Formula	Symmetry	Theory	Result	observed
hexagonal Na3Se4	P-6m2	r2SCAN+rVV10	density 3.40 g/cm³; cohesive energy per atom 2.80 eV/atom; DOS at E_F 0.253 per eV per atom	-
hexagonal PbLaY3Ge3O13	P63	r²SCAN	density 6.03 g/cm³; cohesive energy per atom 6.01 eV/atom	-
hexagonal Cs2W3Mo3Te3Se3	P-6	r2SCAN+rVV10	density 7.40 g/cm³	-
orthorhombic BaGaSi5	Pnma	r²SCAN	density 4.00 g/cm³; cohesive energy per atom 4.21 eV/atom; DOS at E_F 0.153 per eV per atom	-
orthorhombic Ca2CdBi2	Cmc21	r2SCAN+rVV10	density 6.60 g/cm³; decomposition energy (negative if stable) -8 meV atom⁻¹; cohesive energy per atom 2.97 eV/atom	-
trigonal RbErCdCl6	P312	r2SCAN+rVV10	density 3.19 g/cm³; decomposition energy (negative if stable) 57 meV atom⁻¹	-
orthorhombic Ni2ZnGa	Pmm2	r²SCAN	density 7.57 g/cm³; decomposition energy (negative if stable) 94 meV atom⁻¹; cohesive energy per atom 3.63 eV/atom; DOS at E_F 0.44 per eV per atom	-
tetragonal Pd5Cd2In2	I4/mmm	r²SCAN	density 10.76 g/cm³; decomposition energy (negative if stable) 20 meV atom⁻¹; cohesive energy per atom 3.56 eV/atom; DOS at E_F 0.30 per eV per atom	-
tetragonal Zr4Mo	I4/m	GGA-PBEsol	density 7.44 g/cm³; decomposition energy (negative if stable) 11 meV atom⁻¹; DOS at E_F 1.27 per eV per atom	-
TiO2(B)	C2/m	r²SCAN	density 3.72 g/cm³; decomposition energy (negative if stable) -149 meV atom⁻¹; cohesive energy per atom 6.78 eV/atom	density = 3.73 g/cm³ (TiO2(B), monoclinic); TiO2 (phase not stated): cohesive energy = 1916 kJ/mol (atomization enthalpy from thermochemical formation enthalpies)
trigonal MgHfTe2IBr	P3m1	r2SCAN+D4	density 5.83 g/cm³; decomposition energy (negative if stable) 17 meV atom⁻¹	-
Tb12P3Se10	R3	r²SCAN	density 7.52 g/cm³; decomposition energy (negative if stable) -4 meV atom⁻¹; DOS at E_F 0.35 per eV per atom	-
Co8Ni	I4/mmm	r²SCAN	density 9.04 g/cm³; decomposition energy (negative if stable) 18 meV atom⁻¹; cohesive energy per atom 4.71 eV/atom; DOS at E_F 0.75 per eV per atom	-
cubic SbNOF6	I213	r2SCAN+rVV10	density 3.66 g/cm³; decomposition energy (negative if stable) -67 meV atom⁻¹; cohesive energy per atom 3.68 eV/atom	-
Ca3Mo2O7	Cc	r2SCAN+U	density 4.62 g/cm³; decomposition energy (negative if stable) 10 meV atom⁻¹	-
monoclinic Be2PN3	Cc	r²SCAN	density 3.24 g/cm³; decomposition energy (negative if stable) -161 meV atom⁻¹; cohesive energy per atom 5.39 eV/atom	-
orthorhombic NiSi	Pnma	r²SCAN	density 6.06 g/cm³; decomposition energy (negative if stable) -30 meV atom⁻¹; cohesive energy per atom 5.12 eV/atom; DOS at E_F 0.25 per eV per atom	density = 5.86 g/cm³ (B31 (MnP type))
monoclinic (NO2)MoOF5	Cm	r2SCAN+rVV10	density 3.32 g/cm³; decomposition energy (negative if stable) -9 meV atom⁻¹; cohesive energy per atom 4.20 eV/atom	-
NF3	Pa-3	rev-vdW-DF2	density 1.89 g/cm³; decomposition energy (negative if stable) -474 meV atom⁻¹	-
orthorhombic Zn4Sb2Te3	P2221	r2SCAN+rVV10	density 5.53 g/cm³; decomposition energy (negative if stable) 48 meV atom⁻¹; cohesive energy per atom 2.53 eV/atom	-
orthorhombic MgZr3O	Cmcm	r²SCAN	density 5.63 g/cm³; decomposition energy (negative if stable) 85 meV atom⁻¹; cohesive energy per atom 5.46 eV/atom; DOS at E_F 0.56 per eV per atom	-
Sc3MoO6	R-3	r2SCAN+U	density 4.50 g/cm³; decomposition energy (negative if stable) 18 meV atom⁻¹	-
hexagonal KMoAs	P63/m	r²SCAN	density 4.14 g/cm³; decomposition energy (negative if stable) 74 meV atom⁻¹; cohesive energy per atom 3.49 eV/atom	-
trigonal CuSe	P-3m1	r²SCAN	density 6.01 g/cm³; decomposition energy (negative if stable) -21 meV atom⁻¹; cohesive energy per atom 3.41 eV/atom; DOS at E_F 0.53 per eV per atom	CuSe (P63/mmc): density = 5.99 g/cm³ (298 K), cohesive energy = 603 kJ/mol (heats of formation)